Computed values

Calculations on monoclinic InTe [C2/m] with vdW-DF2 yield a VRH shear modulus G of 8.15 GPa, a VRH Young's modulus of 20.98 GPa and a Voigt-Reuss-Hill Poisson ratio ν_VRH of 0.288.
Calculations on S substituting for P (site 2 of 4) in a sheet of SiP2 (1 in 32) with DFT (r2SCAN) (remark: doubtful) yield a workfunction of 4.2 eV.
With r2SCAN0, we obtain for Br replacing Cl in tetragonal EuFCl [P4/nmm] (substituted fraction x = 1/8) a calculated largest gap near EF of 3.682 eV, a calculated energy of the lowest unoccupied state relative to the highest occupied state of 3.682 eV, a total spin moment ms of the cell of 56 μB and a maximum atom-resolved spin moment of 6.665 μB.
Calculations on trigonal Au₂AgInSb [P3m1] with DFT (r2SCAN) yield a calculated energy band gap of 0.0 eV.
With DFT (PBEsol), we obtain for the (010) surface plane of monoclinic PdCo₃SiGe₃ [Cm] (3.6-Å-thick slab) (remark: doubtful: this method may have relaxed the cell to another structure than the given one) a workfunction of 4.7 eV.
With DFT (PBEsol), we obtain for the (001) surface plane of orthorhombic YScIr [Pnma] (4.3-Å-thick slab) a calculated energy band gap of 0.0 eV.
With DFT (PBEsol), we obtain for Re replacing W (next to 8 W) in cubic ordered W₀.₇₅Mo₀.₂₅ [Fm-3m] (substituted fraction x = 1/24) (remark: doubtful) an electronic density of states near the Fermi level (within about 0.4 eV) of 0.582 states/eV per atom.
Calculations on orthorhombic Ta₃Mo [Immm] with DFT (r2SCAN) yield a formation energy per atom of -0.1 eV atom⁻¹.
With r2SCAN+rVV10+SOC, we obtain for Bi replacing Mo in trigonal W₂TiMoS₈ [P3m1] (substituted fraction x = 1/4) an electronic density of states near the Fermi level (within about 0.4 eV) of 0.230 states/eV per atom.
With DFT (r2SCAN), we obtain for the (001) surface of HfVGe [P4/nmm] (14.4 Å film) an E_surf of 2.4 J m⁻².
With rVV10, we obtain for TiClI2 [Ama2] an electronic density of states near the Fermi level (within about 0.4 eV) of 0.933 states/eV per atom, a DOS spin polarization near EF of 24.40 % and a maximum atom-resolved spin moment of 0.147 μB.
Calculations on a neutral Ga interstitial in YGa6 [P4/nbm] (28-atom cell, Ga-rich) with DFT (LDA) (remark: doubtful: it includes the strain energy of another functional's geometry) yield a ΔEf of 0.8 eV.
With HISS, we obtain for a free-standing 2D crystal of trigonal MnS₂O₆F₂ [P-3] (1 layer thick) a calculated energy band gap of 7.4 eV.
With hybrid DFT (HSE06), we obtain for the (110) surface plane of tetragonal Y₅Bi₄S [I4/m] (6.8-Å-thick slab) a calculated energy band gap of 0.0 eV.
Calculations on tetragonal LaAu₄ [I4/mmm] with DFT (r2SCAN) yield a compression modulus of 105 GPa.
With hybrid DFT (HSE06), we obtain for Pb substituting for In (site 2 of 2) in In4GaAlN6 [R3] (1 in 8) (remark: doubtful: it includes the strain energy of another functional's geometry) a substitution energy E_sub of 2.2 eV.
Calculations on the (100) surface plane of tetragonal LaAg₂SnGe [I4mm] (6.6-Å-thick slab) with DFT (r2SCAN) yield an E_surf of 1.1 J m⁻².
Calculations on the (100) surface plane of tetragonal IrZn₈ [I4/mmm] (8.1-Å-thick slab) with HISS yield a workfunction of 3.9 eV.
Calculations on the (100) surface plane of orthorhombic NbIr [Pmma] (20.5-Å-thick slab) with rev-vdW-DF2 (remark: doubtful: it includes the strain energy of another functional's geometry) yield an E_surf of 2.5 J m⁻².
Calculations on monoclinic Ti₄C₂SnPb [P2/m] with DFT (r2SCAN) yield a theoretical density of 7.292 g/cm³, a mean nearest-neighbour distance of 2.358 Å, a length of lattice vector a of 5.546 Å, a unit-cell edge length b of 3.199 Å, a c of 7.192 Å and a conventional unit cell angle β of 104.9 deg.
With DFT (r2SCAN), we obtain for the (001) surface plane of orthorhombic V₂Ru [Cmcm] (6.3-Å-thick slab) a workfunction of 4.7 eV.
Calculations on Se replacing Sb in orthorhombic ordered Ga₀.₅Al₁.₅NSb [Cmm2] (substituted fraction x = 1/8) with r2SCAN+SOC (remark: doubtful: it includes the strain energy of another functional's geometry) yield a substitution energy E_sub of -1.1 eV.
Calculations on the (110) surface plane of tetragonal ZrAu [P4/mmm] (10.7-Å-thick slab) with DFT (r2SCAN) yield a mean nearest-neighbour distance of 2.914 Å, an extent of the slab's atomic coordinates along the surface normal of 8.712 Å and a min. internuclear distance of 2.891 Å.
With r2SCAN+D3(BJ), we obtain for Al replacing Ti in trigonal TiSnS₄ [P-3m1] (25% Al-doped) a calculated energy of the lowest unoccupied state relative to the highest occupied state of 0.000 eV.
With OFR2, we obtain for Sb replacing Zr in 1T-ZrTe₂ (substituted fraction x = 1/9) an electronic density of states near the Fermi level (within about 0.4 eV) of 0.287 states/eV per atom.
With DFT (PBEsol), we obtain for a neutral Ir-on-Ta antisite in hexagonal Ta₂IrAl₃ [P6₃/mmc] (36-atom host supercell, chemical potentials taken from the elemental phases) a ΔEf of 0.2 eV.
With DFT (r2SCAN), we obtain for ScTi2Al4 [I4/mmm] a length of lattice vector a of 6.731 Å and a c of 5.389 Å.
Calculations on orthorhombic Ti₂Co₃Cu₃ [Fmmm] with DFT (PBEsol) yield an electronic density of states near the Fermi level (within about 0.4 eV) of 0.514 states/eV per atom and an ω_max(Γ) of the simulation cell of 313.9 cm^-1.
With hybrid DFT (HSE06), we obtain for the (110) surface plane of orthorhombic SrScCuSSe₂ [Cmcm] (7.5-Å-thick slab) a calculated lowest direct band-gap energy E_dir of 2.533 eV.
Calculations on the (010) surface plane of monoclinic ordered Ta₀.₅Nb₀.₅As₀.₅P₀.₅ [Cm] (5.1-Å-thick slab) with PET-OMAD-S (machine-learned potential) yield an E_surf of 2.6 J m⁻².
With hybrid DFT (HSE06), we obtain for neutral interstitial H in trigonal SrSnP₂O₈ [P-3] (36-atom supercell) a calculated largest gap near EF of 3.124 eV, a calculated energy of the lowest unoccupied state relative to the highest occupied state of 1.346 eV, a total spin moment ms of the cell of 1 μB and a maximum atom-resolved spin moment of 0.263 μB. Measurements on undoped SrSnP2O8 (phase not stated) find an optical gap of 3.76 eV (UV absorption edge, UV-Vis absorption).
Calculations on hexagonal NaBa₃P [P6₃/mmc] with PET-OMat-S (machine-learned potential) yield a compression modulus of 10 GPa.